Simulation summary

At the PBEsol on HSE06 geometries level, the model's only Si atom bonded to two Ge, one H and one Si in the Si0.75Ge0.25 in a stack of HfO2/SiO2 on strained Si0.75Ge0.25(001) with the in-plane lattice constant of Si (remark: atoms' shifts narrowly missed their lab check; one small model of the interface; the alloy is an ordered stand-in; the frozen core made Si's shifts 12% too large in test molecules) shows an initial-state Si 2p binding-energy shift (relative to the mean line inside the Si0.75Ge0.25) of -0.21 eV.
According to scalar-relativistic r2SCAN, a neutral Mo atom interacting with a neutral Rh atom in vacuum (lowest electronic state found, relative to the separate atoms) (remark: not checked against measurements) has an E_int at R = 1.3 Å of 38.49 eV, an E_int at R = 1.4 Å of 21.57 eV, an E_int at R = 1.5 Å of 11.28 eV, an E_int at R = 1.6 Å of 5.143 eV, an E_int at R = 1.8 Å of -0.407 eV and an E_int at R = 2 Å of -2.005 eV.
At the transition-state theory with Eckart tunneling on PBE0-D3(BJ)//ωB97X-D3(BJ) level, the gas-phase silylation Pt(CH2CHCH2)2 + Si2H6 → Pt(CH2CHCH2)(SiH3) + SiH3CH2CHCH2 (remark: not checked against measurements; the pair may be trapped as a complex) shows a decadic logarithm of the reaction rate constant in cm³ per molecule per second at 100 °C in the high-pressure limit of -20.3, a decadic logarithm of the reaction rate constant in cm³ per molecule per second at 200 °C in the high-pressure limit of -19.1, a decadic logarithm of the reaction rate constant in cm³ per molecule per second at 300 °C in the high-pressure limit of -18.3 and a decadic logarithm of the reaction rate constant in cm³ per molecule per second at 400 °C in the high-pressure limit of -17.7.
According to HSE06 (partly with r2SCAN force constants) + T-matrix and Boltzmann transport, the C_Hf defect in monoclinic HfO2 (charge -4, C relaxed off the site, like an interstitial beside a vacancy, no free-carrier scattering, averaged over directions) (remark: the same calculation in r2SCAN missed its lab check on dopants that give free carriers; the defect's scattering is probably a little low; the host's anharmonic force constants fit less well than usual) has a defect density required to reduce the lattice thermal conductivity by 10% at 300 K of 1.7e+19 cm⁻³ and a defect density required to reduce the lattice thermal conductivity by 50% at 300 K of 2.3e+20 cm⁻³.
According to PBEsol (partly with r2SCAN force constants) + T-matrix and Boltzmann transport, the Ta_i defect in wurtzite AlN (space group P6_3mc) (charge +5, no free-carrier scattering, averaged over directions) (remark: the same calculation in r2SCAN missed its lab check on dopants that give free carriers; the defect's scattering is probably a little low) has a defect density required to reduce the lattice thermal conductivity by 10% at 300 K of 1.3e+18 cm⁻³ and a defect density required to reduce the lattice thermal conductivity by 50% at 300 K of 1.8e+19 cm⁻³.
At the rev-vdW-DF2 level, Al-terminated θ-CuAl2(001) with adsorbed cyclo[CH2CHCHCHCH2CHCHCH] shows an adsorbate net charge from Bader charge analysis of -1.65 e, a change in work function due to adsorption of one adsorbate per 1.46 nm² of -0.50 eV and a highest-frequency harmonic mode of the adsorbate of 3016 1/cm.
According to r2SCAN ΔSCF on r2SCAN+rVV10 geometries, a C atom (in CH3S; bonded to 3 H and S) of reacted MeSH (split into CH3S (on Ru) and H (on Ru)) on bare Ru(0001) (coverage 0.99 per nm²) (remark: its lab check passed, but had no case like this; other products may be lower) has a C 1s binding energy (referenced to the Fermi level, calibrated to one measured line) of 284.88 eV.
At the rev-vdW-DF2//r2SCAN+rVV10 level, the removal of one surface atom as Mo(g) on initially bare Mo(110), after adsorbing 14.3 N per nm² (0.84 nm² cell) (remark: not checked against measurements; a rebuilt layer, which a real surface needn't reach; an upper bound) shows a lowest removal energy found among the sites, with any ligands supplied by the surface of 7.39 eV.
At the PBEsol on HSE06 geometries level, a V_Zn-V_Zn pair in indium gallium zinc oxide (InGaZnO4) (space group P2/m) (Ga and Zn ordered in rows, charge -1, spin 1/2, about C1 symmetry) shows a combined contribution of all gallium atoms to the net spin magnetisation of 0.00 electrons, a combined contribution of all indium atoms to the net spin magnetisation of 0.01 electrons, a combined contribution of all oxygen atoms to the net spin magnetisation of 0.99 electrons and a combined contribution of all zinc atoms to the net spin magnetisation of 0.00 electrons.
At the RPBE//r2SCAN+rVV10 level, the reaction Zn* + 2 F* + 2 pyridine(g) → Zn vacancy + ZnF2(py)2(g) (py = pyridine) at a top Zn atom (originally bonded to 4 F and 1 O) on fluorinated ZnO(10-10) in the wurtzite structure, 11.9×10¹⁴ F/cm² (1.34 nm² cell) (remark: not checked against measurements; the surface is metastable, as it has a lower form) shows an overall energy of reaction per atom etched of 0.14 eV.
According to r2SCAN-D4//PBE0-D3(BJ), the gas-phase reaction SnH2Et2 → SnH2Et + Et has a bond dissociation enthalpy (BDE) at 298 K of 240.5 kJ mol⁻¹.
According to PBEsol ΔSCF on HSE06 geometries, an O atom (bonded to 3 Zr at 2.09 to 2.20 Å; 3.2 Å from the defect's centre; 2.5 Å into the amorphous ZrO2 from the interface) at an O vacancy (charge +2; 0.3 Å into the amorphous Al2O3 from the interface) in a stack of non-crystalline ZrO2 layer over a non-crystalline Al2O3 underlayer (remark: atoms' shifts narrowly missed their lab check; one small model of the interface; includes a wider rearrangement of the stack; atoms move off their sites; the defect has rebonded away from its first site) has a ΔEB^final(O 1s), screening term only, vs. the same atom without the defect of -0.04 eV.
According to r2SCAN+rVV10, the reaction O-H* + Al(OiPr)3 → O-Al(OiPr)2* + iPrOH (first ligand exchange) on hydroxyl-terminated α-Al2O3(0001), 15.3 bridging OH per nm² (1.37 nm² cell) (remark: not checked against measurements) has an E_ads before reaction (negative = bound) of -3.02 eV and a ΔE_rxn from the separated reactants to the separated products, at the most favourable site found of -2.09 eV.
At the RPBE//rev-vdW-DF2 level, NH3 on Ir(111) in the presence of preadsorbed EtCp (1.9 ligands/nm²) (1.61 nm² cell) (remark: the same calculation in rev-vdW-DF2 missed its lab check on clean surfaces) shows an Ead (negative = bound) of -0.28 eV.
According to ωB97X-D3(BJ), gaseous AsHEt⁻ (singlet, anion of: ethylhydridoarsenic) has a ZPE of 1.946 eV.
At the r2SCAN ΔSCF level, an O atom (of a hydroxyl; neighbours Ga at 1.92 Å (which has 5 O), Zn at 2.00 Å (4 O); H at 0.995 Å; 1.0 Å from the defect) at interstitial H (charge +1; as a hydroxyl; nearest metals Ga at 2.3 Å, Zn at 2.5 Å, Zn at 2.9 Å, In at 3.0 Å and In at 3.1 Å) in amorphous In-Ga-Zn-O (In:Ga:Zn = 2:2:1) (remark: a learned potential made the glass; without the cell's charged background, about 0.2 eV higher per unit of positive charge) shows an oxygen 1s core-level binding energy minus its mean value in the film without defects of 1.47 eV.
At the ωB97M-V//ωB97X-D3(BJ) level, dissociative electron attachment to gas-phase TiF3Cl yielding Cl⁻ and TiF3 (remark: not checked against measurements) shows an Eth (thermochemical, 0 K) of 0.31 eV.
According to HSE06, As on O's site in HfSiO4 (space group I41/amd) (remark: the host's gap may be too narrow; not checked against measurements) has a (3+/+) charge transition level above the VBM of 2.79 eV, a (3+/+) charge transition level below the CBM of 4.42 eV, a (+/0) charge transition level above the VBM of 3.41 eV, a donor ionization energy (+/0) of 3.81 eV, an acceptor ionization energy (0/-) of 4.30 eV and a (0/-) charge transition level below the CBM of 2.91 eV.
According to CCSD(T)//ωB97X-D3(BJ), the process e⁻ + Mo(PH3) → Mo⁻ + PH3 (DEA, gas phase) (remark: not checked against measurements; a species has a lower, rearranged form) has an Eth (thermochemical, 0 K) of -0.56 eV.
At the transition-state theory on HSE06-D3(BJ)//r2SCAN+rVV10 level, the reaction aniline → NHPh* + H* (by N-H scission, opening one of the surface's Si-Si bonds) on Si(110), with one H on each top Si atom (1.25 nm² cell, gas at 10 Pa) (remark: r2SCAN+rVV10 missed its lab check on sticking probabilities) shows an Arrhenius activation energy for reaction from the adsorbed state (250 °C) of 1.46 eV, a log10 of the first-order rate constant for reaction of the adsorbed species, in s⁻¹, at 250 °C of -2.6, a log10 kr (reverse reaction, kr in s⁻¹) at 250 °C of 2.4 and a lg(rf / s⁻¹) per site, reverse reaction excluded, T = 250 °C of -10.2.
According to r²SCAN, Rh (space group Fm-3m) (under a constant hydrostatic pressure of 8 GPa, in tension along [100], other stresses relaxed, stress and strain counted from the hydrostatic state) (remark: run without spin, though a magnetic state lies lower at the highest stress) has a min. phonon freq. (10% tensile strain, small-supercell q-points, excl. Γ acoustic modes, imaginary if < 0) of 1.91 THz.
According to HSE06, an O vacancy with added 2 F near the interface of amorphous HfO2 on amorphous In3GaZn2O8 (0.5 Å into the amorphous In3GaZn2O8 from interface 1) (remark: one site in one model; not checked against measurements) has a binding energy of 2 F relative to free atoms (positive = bound), in charge state 0 before and after of 9.56 eV and a binding energy of 2 F relative to free atoms (positive = bound), with the Fermi level at the conduction band minimum of amorphous In3GaZn2O8 of 9.56 eV.
According to transition-state theory with Eckart tunneling on PBE0-D3(BJ)//ωB97X-D3(BJ), TiBr4 + Si2H6 → Ti(SiH3)Br3 + SiH3Br (silylation, gas phase) (remark: not checked against measurements) has a decadic logarithm of the reaction rate constant in cm³ per molecule per second at 100 °C in the high-pressure limit of -35.4, a decadic logarithm of the reaction rate constant in cm³ per molecule per second at 200 °C in the high-pressure limit of -30.9, a decadic logarithm of the reaction rate constant in cm³ per molecule per second at 300 °C in the high-pressure limit of -27.9 and a decadic logarithm of the reaction rate constant in cm³ per molecule per second at 400 °C in the high-pressure limit of -25.8.
According to rev-vdW-DF2//r2SCAN+rVV10, the reaction HBr(g) → Br(surface) + 1/2 H2(g) on initially bare Si0.5Ge0.5(100), with buckled dimers (p(2×2)), after adsorbing 9.8 Br per nm² (1.23 nm² cell) (remark: r2SCAN+rVV10 missed its lab check on metals; a rebuilt layer, which a real surface needn't reach; one random arrangement of the alloy) has an integral reaction energy at this coverage, averaged from zero coverage of -1.12 eV.
At the transition-state theory on HSE06-D3(BJ)//r2SCAN+rVV10 level, bis(ethylcyclopentadienyl)ruthenium adsorbed on a full inhibitor layer of methanesulfonic acid (bound by MeSO3H + NH2* → CH3SO3* + NH3; 3.4 per nm²) on amorphous Si3N4 with 4.3 NH2 and 4.3 NH per 100 Å² of surface (1.16 nm² cell) (remark: not checked against measurements; one patch of a glass that a learned potential made; the slab has a lower form; with estimated vibrations) shows an Arrhenius activation energy for molecular desorption (250 °C) of 0.73 eV, a log10 of the first-order rate constant for molecular desorption in s⁻¹ at 150 °C of 9.6, a log10 of the first-order rate constant for molecular desorption in s⁻¹ at 250 °C of 11.2 and a log10 of the first-order rate constant for molecular desorption in s⁻¹ at 350 °C of 12.4.
According to ωB97M-V//ωB97X-D3(BJ), the formation of Al(SiCl3)Cl⁺ by gas-phase elimination of atomic Cl from the rearranged molecular ion Al(SiCl3)Cl2⁺ (remark: not checked against measurements) has a D(0 K) of 2.90 eV.
At the HSE06 level, the Zn_i defect in CuAu-I Ga0.5Al0.5As (an ordered alloy, with the pure elements as reservoirs) (remark: a lower state may be missing; not checked against measurements) shows a midgap formation energy of 2.24 eV, an equilibrium charge state for a mid-gap Fermi level of 2 e, a formation energy (charge +2, Fermi level at VBM) of 0.40 eV, a formation energy (charge +1, Fermi level at VBM) of 1.49 eV and a formation energy (charge 0, Fermi level at VBM) of 2.78 eV.
According to transition-state theory on r2SCAN+rVV10, the reaction [C4H9O3P]H* + Ru(EtCp)(dmpd) → [C4H9O3P]Ru(EtCp)* + Hdmpd (Ru(EtCp)(dmpd) = (2,4-dimethylpentadienyl)(ethylcyclopentadienyl)ruthenium) at a full inhibitor layer of butylphosphonic acid (bound by BuPO3H2 → PC4H10O3* + ½ H2; 5.6 per nm²) on clean (100) surface of TiN (1.78 nm² cell, gas at 10 Pa) (remark: not checked against measurements; from a constrained structure, not a true saddle; its electronic state is in doubt; with estimated vibrations) has an Arrhenius activation energy for reaction from the adsorbed state (250 °C) of 8.65 eV, a log10 of the first-order pre-exponential factor for reaction of the adsorbed species in s⁻¹ at 250 °C of 13.6 and a log10 of the first-order rate constant for reaction of the adsorbed species, in s⁻¹, at 250 °C of -69.8.
According to r²SCAN, a Si dangling bond (backed by three N) with Sb in place of the Si near the interface of SiO2 on Si3N4 (6.8 Å into the amorphous Si3N4 from interface 1) (remark: one site in one model; shallow levels aren't counted; the defect moves or rebonds away from this site) has a stable charge state at the a-Si3N4 VBM of 0.00 e and a stable charge state at the CBM of amorphous Si3N4 of -2 e.
According to r2SCAN + Landauer transport, the Rh/TiN/Rh trilayer of fcc Rh(111) and rock-salt TiN(001), the TiN being 2 atomic planes thick (listed from the bottom up, matched at 16:11:16 surface cells, strained by up to 1.6%, each crystal's close-packed rows turned from the last one's by 4° then 4°, the two leads aligned) (remark: this method missed its lab check on sharp joins of pure metals; an idealized interface; it has moments that may be an artifact) has an areal resistance of 1.78 fΩ m², a mean probability of electron backscattering at the interface of 79.8 % and a conductance per area from the Landauer formula of 0.4484 ×10¹⁵ S/m².
At the DD-PBE0 level, an O vacancy holding two H in amorphous In-Zn oxide (In:Zn = 1:1) (7 sampled sites that can trap electrons, Fermi level at the conduction band minimum) (remark: a learned potential made the glass; not checked against measurements) shows a site fraction with stable q = +2 of 100 %.
At the HSE06 on r2SCAN+rVV10 geometries level, a Pca2_1 Hf0.5Zr0.5O2 (001) slab in vacuum (2 cation layers) (polar axis c, Hf and Zr in alternate planes, with 1 × (F⁻ added on the positive face and O replaced by F on the negative face) per 26 Å² cell) (remark: not checked against measurements; it may have no barrier to the lower form; only metastable; the k-mesh can miss a band edge) shows an electron affinity E_vac − EC (bulk EC, surface with positive bound polarization charge) of 2.83 eV and an electron affinity χ of the negatively poled surface, referenced to the bulk conduction band minimum of 2.79 eV.